First-principles data

a-InZnO (In:Zn = 2:1), O atom (neighbours Zn at 1.96 Å (which has 4 O), In at 2.18 Å (5 O), In at 2.19 Å (6 O), In at 2.20 Å (5 O); 2.42 Å from the defect) at an O vacancy (charge +2; the missing O was bonded to 2 In and 2 Zn; nearest metals Zn at 2.1 Å, In at 2.4 Å, Zn at 2.5 Å, In at 2.7 Å and In at 3.2 Å), smeared by 1 eV, energy axis anchored to the peak position measured for ZnO / r2SCAN with half a core hole (remark: such values missed their lab check; a learned potential made the glass) / O K-edge absorption onset at a cross section of 0.25 Mb 531.23 eV / centre of gravity of the oxygen K-edge X-ray absorption spectrum over 528–548 eV 538.68 eV / oxygen K-edge absorption peak energy (1st of 4 peaks) 534.2 eV / O K-edge XAS peak position (peak 2 of 4) 535.9 eV / E_peak (O K-edge absorption, peak 3 of 4) 538.4 eV / energy position of peak 4 of 4 in the O K-edge X-ray absorption near-edge structure 543.2 eV
pristine ZrN(100), ordered monolayer of the thiol C4H10S (R-SH → RS* + ½ H2, R = butyl), grafting density 3.18 molecules/nm², 1 per simulation cell / rev-vdW-DF2 (remark: this kind of calculation missed its lab check; such tilts were far too large) / angle between the chain axis and the surface normal 66 deg
short-circuited Rh/o-Hf0.5Zr0.5O2/Rh heterostructure (polar Pca2_1 phase, all layers (111)-oriented), 6 cation planes thick, ordered alloy, fcc Rh strained to fit the film, abrupt single-domain model, polarization counted from cubic fluorite, with 1/2 F added for each outermost cation at its top interface, at the bottom electrode / TASK on r2SCAN+rVV10 geometries (remark: the same calculation in r2SCAN+rVV10 missed its lab check; rough, as the potential in the film isn't linear; includes any change in the interface's bonding) / ΔΦB for electrons (P away from electrode − P toward electrode) 0.06 eV
otherwise clean mixed-dimer GaP(001)-(2×4) surface, reaction AsH3(g) + CH3* → AsH2* + CH4(g) (exchange with a surface group; the molecule's H atom bonds to the surface group's C atom, and the rest of the molecule stays on the surface) at a surface Ga atom, H on an adjacent P, 2.36 nm² surface cell / r2SCAN+rVV10 / Bader net atomic charge on the reacting Ga atom, transition state 0.58 e / Bader net atomic charge on the reacting C atom, transition state -0.41 e / Bader net atomic charge on the reacting As atom, transition state 0.30 e / Bader net atomic charge on the reacting H atom, transition state 0.16 e
gas-phase ligand exchange between Hf(CH3O)2(CH3)2 and Al(CH3)3 to form Hf(CH3O)(CH3)3 and Al(CH3O)(CH3)2 / collision-limit rate theory on ωB97M-V//ωB97X-D3(BJ) (remark: not checked against measurements; no saddle was found, and the real rate may be far lower; the pair may be trapped as a complex) / upper-bound log₁₀[k∞(100 °C)/(cm³ molec⁻¹ s⁻¹)] -15.9 / upper-bound log₁₀[k∞(200 °C)/(cm³ molec⁻¹ s⁻¹)] -14.4 / upper-bound log₁₀[k∞(300 °C)/(cm³ molec⁻¹ s⁻¹)] -13.4 / upper-bound log₁₀[k∞(400 °C)/(cm³ molec⁻¹ s⁻¹)] -12.7
elementary step Zn(C2H5)2* → Zn(C2H5)* + C2H5* on the Mo(110) surface precovered by acetylacetonate (2.3 per nm²), 1.75 nm² cell, acac: acetylacetonate / harmonic transition-state theory on RPBE//rev-vdW-DF2 (remark: it may split as it lands; the layer has a lower arrangement that the search missed; may be too fast, as any rise to the separated fragments isn't counted; the reactant is unbound in this method, so this means little) / 200 °C forward rate constant, log10(k/s⁻¹) 12.7 / 300 °C forward rate constant, log10(k/s⁻¹) 12.9 / 400 °C forward rate constant, log10(k/s⁻¹) 13.0
silicon-rich amorphous SiN:H network in which H makes up 13% of the atoms (Si52N56H16 cell), reaction Si-Si + H2 → Si-H + H-Si of one molecule with one Si-Si bond, one 2.37 Å bond picked to give a low product, attacked Si with 3 N + 1 Si and leaving Si with 3 N + 1 Si at 98°/98°/117° to the bond / r2SCAN+rVV10 (remark: the glass is a bond-switching model; the highest of 2 saddles) / transition-state ΔZPE with respect to the free molecule and the bare glass 0.24 eV
H diffusion along the Σ5 (001) twist grain boundary in fcc Rh / r2SCAN (remark: this method missed its lab check) / ΔE_sub of H relative to the most stable H state there 1.00 eV / energy of H in the interstitial position above its ground-state configuration there 0.00 eV
C on O's site with added H near the interface of amorphous Al2O3 on amorphous In3GaZn2O8, 2.3 Å into the amorphous In3GaZn2O8 from interface 1 / HISS (remark: one site in one model; includes a wider rearrangement of the stack; an unsure charge correction; the passivant doesn't stay bonded at the defect; its depth differs with its charge; not checked against measurements) / energy required to remove the H atom to a free atom, with the Fermi level at the VBM of amorphous In3GaZn2O8 5.81 eV / H binding energy with EF at midgap of a-In3GaZn2O8 (free-atom reference, positive = bound) 4.22 eV
alpha-Al2O3 (R-3c), Ge_Al–Mg_Al, charge -1, spin 1/2, about C3 symmetry, nucleus: Al with 6 O at 1.85 to 2.00 Å, 3.53 Å from the atom with the most spin, mean of 3 alike / HSE06 (remark: this charge is never the stable one; the isotropic part lacks core polarization) / a_iso(²⁷Al) 3.17 MHz / b(²⁷Al) = (A∥ − A_iso)/2 0.70 MHz
first intermediate in the aqueous cleavage of the Si-O bond of SiF3-OSi(NH2)3 (a cluster model of silicon oxynitride) by H3PO4, 3 further explicit waters, etchant at 1 mol/L, associative path; at this point: adduct / ωB97M-V/SMD//B3LYP-D4 / Si(central)–O(leaving) Wiberg index 0.67 / intrinsic atomic orbital (IAO) charge on the Si center 2.02 e / leaving-oxygen IAO charge -1.01 e
substitutional chlorine impurity (Cl_O) in an amorphous oxide of Ga and Zn in the atomic ratio 1:1, mean across sites / r2SCAN + transition-state theory (remark: a learned potential made the glass; not checked against measurements; a lower hop is often missed; one hop doesn't show how mobile it is) / log10 of the lowest-barrier hop rate per second, charge +1, Cl moving to another site, at 100 °C -6.8 / log10 of the lowest-barrier hop rate per second, charge +1, Cl moving to another site, at 250 °C -1.0 / log10 of the lowest-barrier hop rate per second, charge +1, Cl moving to another site, at 400 °C 2.1
nitrided SiO2/4H-SiC (polar faces), interstitial H (charge -1; 1.5 Å into the amorphous SiO2 from the interface at the Si face (0001) of 4H-SiC; nearest its centre are H at 0.0 Å, C at 1.1 Å and H at 1.7 Å) in a stack / PBEsol on HSE06 geometries (remark: atoms' shifts narrowly missed their lab check; one small model of the interface; includes a wider rearrangement of the stack; atoms move off their sites) / initial-state contribution to the defect-induced C 1s binding-energy shift of an atom 3.9 Å from the defect's center -0.37 eV / initial-state contribution to the defect-induced O 1s binding-energy shift of an atom 3.9 Å from the defect's center -0.45 eV
BeO (P63mc), WZ, (10-10)[-12-10] shear loading, other σij = 0 / RPBE / Cauchy shear stress τ under 21% shear deformation 24.1 GPa / Cauchy shear stress τ under 24.5% shear deformation 25.7 GPa / Cauchy shear stress τ under 28% shear deformation 26.5 GPa / Cauchy shear stress τ under 31.5% shear deformation 26.5 GPa / Cauchy shear stress τ under 35% shear deformation 25.7 GPa
wurtzite GaN (P63mc), Cd on Ga's site next to S on N's site, charge 0, atom: Ga with 3 N at 1.91 to 1.92 Å and 1 S at 2.22 Å, 2.2 Å from the defect / r2SCAN / ground-state partial charge on gallium from Bader analysis 1.55 e / Bader charge difference Δq of Ga (defective minus pristine crystal) -0.06 e
low-density amorphous structure of InGaZnO4 at 5.24 grams per cubic centimetre, In atom (neighbours O at 2.03, 2.03, 2.13, 2.14 and 2.63 Å; nearest metal In at 3.36 Å; 5.6 Å from the defect) at an O vacancy holding one H (charge 0; as H on metal; the missing O was bonded to 2 Ga and 1 Zn; nearest metals Ga at 1.8 Å, Ga at 1.8 Å, In at 3.0 Å, Zn at 3.1 Å and Zn at 4.0 Å) / HSE06 on r2SCAN geometries (remark: a learned potential made the glass; this form is never the stable one in HSE06) / s-projected atomic spin population (PAW sphere) 0.001 electrons / p spin population ρp inside the atom's PAW sphere 0.000 electrons / d-orbital spin population in the atom's PAW sphere 0.000 electrons
gas-phase proton-transfer reaction Al(CH3)(OH)2 + H2O → Al(OH)3 + CH4 / ωB97M-V//ωB97X-D3(BJ) (remark: this method missed its lab check on activation energies) / ΔH‡(298 K) relative to separated reactants on the singlet surface -2.7 kJ mol⁻¹
hafnon (HfSiO4), P_Si–Ti_Hf, charge -3, spin 1, about C1 symmetry, nucleus: P with 3 O at 1.56 to 1.60 Å and 1 Si at 2.33 Å, part of the defect, 2.88 Å from the atom with the most spin / PBEsol on HSE06 geometries (remark: the isotropic part lacks core polarization; in a test radical the isotropic part was over 25% off the all-electron value) / A_iso(³¹P) 0.65 MHz / ³¹P dipolar HFC A_dip (A∥ = A_iso + 2A_dip) 2.14 MHz
MgF2(110), ligand transfer F* + SiHCl(CH3)2 → H* + SiFCl(CH3)2, which hands H to a top Mg atom (originally bonded to 5 F), 1.58 nm² cell / rev-vdW-DF2//r2SCAN+rVV10 (remark: not checked against measurements; the ligand ends on another atom) / reaction energy ΔE = E(separated products) − E(separated reactants) 0.91 eV / energy to desorb the gaseous product 0.19 eV
a free-standing (001) film of 6 cation layers cut from polar orthorhombic (Pca21) ZrO2, polar axis c, 1×2 cell, with 2 × (OH⁻ added on the positive face and H⁺ added on the negative face), doped with 2 Gd for Zr and 1 O vacancy per 53 Å² cell, dopants in the outermost cation layer at the polarization's negative face / PBEsol on r2SCAN+rVV10 geometries (remark: not checked against measurements; includes a lasting rearrangement of the host) / energy of solution of bixbyite Gd2O3 with formation of monoclinic ZrO2 -0.387 eV per Gd
rock salt GaN with Be on 4.17% of the cation sites and Hf on 4.17% of the cation sites, stress-free, one quasi-random Ga44Be2Hf2N48 cell / LDA (remark: the same calculation in r2SCAN+rVV10 missed its lab check) / energy referenced to the wurtzite polymorph 790.2 meV per formula unit
the aqueous cleavage of the Si-Si bond of SiH2(SiH3)-SiH3 (a cluster model of silicon) by OH⁻, no further explicit waters, etchant at 1 mol/L, associative path / PBE0-D3(BJ)/SMD//B3LYP-D4 (remark: this method missed its lab check; the change with temperature is unreliable; with so few waters the barrier may be far off) / log10 of the pseudo-first-order Eyring rate constant per bond in s⁻¹ at 80 °C and 1 mol/L etchant 7.3
Zn2SnO4 (P4122) with Ge at 1.5×10²¹ cm⁻³ on 12.5% of Sn sites, regularly spaced neutral dopants, constrained to the pristine r2SCAN cell, no SO coupling / r2SCAN (remark: the same calculation in HSE06 missed its lab check) / computed shift in bandgap energy from the undoped to the doped crystal (host-like band edges) -0.026 eV
amorphous mixed oxide of indium, gallium and zinc in the atomic proportions 1:1:4, Zn atom (bonded to 4 O; 3.99 Å from the defect) at an O vacancy (charge 0; the missing O was bonded to 3 Zn; nearest metals Zn at 1.6 Å, Zn at 1.7 Å, Zn at 2.1 Å, Zn at 3.0 Å and Zn at 3.0 Å) / r2SCAN (remark: not checked against measurements; a learned potential made the glass; with the core hole its sign may differ) / Zn 1s binding energy shift in the initial-state approximation, relative to the Zn mean in the pristine film -0.17 eV / defect-induced initial-state shift in the Zn 1s binding energy of the same atom -0.03 eV
Pca2_1 Hf0.5Zr0.5O2:Sr with 3.12% Sr on the cation sublattice and 1.56% compensating plus 1.56% uncompensated V_O on the O sublattice, zero pressure, one Zr16Hf15SrO62 SQS / r2SCAN+rVV10 / effective coordination number of Sr 6.5 / average bond length of Sr 2.435 Å / effective coordination number of Hf 6.7 / average bond length of Hf 2.127 Å / effective coordination number of Zr 6.4 / average bond length of Zr 2.142 Å
reaction Ni(dmap)2* → Ni(dmap)* + dmap* on Al/Ni-terminated NiAl(110) precovered with 12.2 Al per nm², 1.64 nm² cell, dmap: 1-dimethylamino-2-propoxide / optB88-vdW//rev-vdW-DF2 (remark: the same calculation in rev-vdW-DF2 missed its lab check on clean surfaces' barriers; the clean surface was searched harder than the layer; the saddle is mainly another motion than the bond's breaking; DFT didn't follow the whole path; the clean surface's value is doubtful; further bonds break past the saddle; it binds differently on the clean surface) / ΔETS relative to the clean surface (gas-phase reference for both) -0.91 eV
the reaction BH3* + Cl* → BH2* + HCl* on Ru(0001) precovered with 5.9 Cl per nm², 1.02 nm² cell / RPBE//rev-vdW-DF2 / ΔE‡ from the separately adsorbed reactants 1.84 eV / reverse barrier height, Eb,rev, from products at infinite separation on the surface 1.24 eV
a free-standing (001) film of 6 cation layers cut from monoclinic (P21/c) ZrO2, 2×1 cell, bare, doped with 1 Be for Zr and 1 O vacancy per 54 Å² cell, dopants in the middle layers / r2SCAN+rVV10 (remark: not checked against measurements; the doped film is only metastable) / mean Be ECoN 3.0 / average Be bond length 1.570 Å / average Bader charge of Be 1.73 e / minimum distance between Be and the oxygen vacancy 2.81 Å / average change in host bond vectors far from the dopant sites 0.13 Å
Sn substituting for one Si atom at a depth of 5.4 Å in Sc-terminated ScSi(010), setting with b > a > c / rev-vdW-DF2 (remark: run without spin, though it may be magnetic) / h_Sn above the clean-surface top atomic plane -5.22 Å / off-centre displacement of the tin atom 0.17 Å / nearest-neighbor Sn–Si distance 2.62 Å / nearest-neighbor Sn–Sc distance 2.80 Å / AIM atomic charge q_Sn -1.13 e / maximum relaxation distance of any host atom 0.21 Å
pre-reaction complex of the gas-phase insertion RhH(CO)4 + SiHCl → Rh(SiH2Cl)(CO)4, multiplicity: singlet / PW6B95-D3(BJ)//ωB97X-D3(BJ) (remark: not checked against measurements) / ΔH(298 K) relative to separated reactants -40.1 kJ mol⁻¹
amorphous mixed oxide of indium, gallium and zinc in the atomic proportions 2:1:3, O atom (neighbours Zn at 2.10 Å (which has 5 O), In at 2.20 Å (5 O), In at 2.27 Å (5 O), In at 2.33 Å (6 O); 2.66 Å from the defect) at an O vacancy (charge +2; the missing O was bonded to 2 In and 2 Zn; nearest metals Zn at 2.5 Å, Zn at 2.5 Å, In at 2.5 Å, In at 3.0 Å and Zn at 3.1 Å) / LAK with a full core hole on r2SCAN geometries (remark: such values missed their lab check; a learned potential made the glass) / O K-edge absorption onset shift relative to the same atom without the defect -0.61 eV / change in oxygen K-edge X-ray absorption centroid energy from that of the same atom without the defect -0.49 eV
interstitial H in amorphous Sn-Zn oxide (Sn:Zn = 1:2), 154-atom sample no. 4, Fermi level at the conduction band minimum, against ½H2 / HISS (remark: a learned potential made the glass; not checked against measurements) / site-minimum formation energy, charge +1 -0.70 eV / energy of formation at the most favourable site (charge -1, only the hydride included at -1) 0.39 eV / minimum formation energy across sites in the -1 charge state (O–H configuration with two electrons trapped nearby) -0.17 eV